r2SCAN on HSE06 geometries predicts that a Fe_i center in monoclinic HfO2 (P21/c) (charge +3, spin 3/2, about Ci symmetry, nucleus: Hf with 7 O at 2.03 to 2.23 Å, 3.01 Å from the atom with the most spin, mean of 2 alike) (remark: hardly checked against measurements for such a metal; the isotropic part lacks core polarization) has a Hf-177 isotropic HFCC of 4.84 MHz and a ¹⁷⁷Hf anisotropic hyperfine parameter b (A∥ = a + 2b) of 0.41 MHz.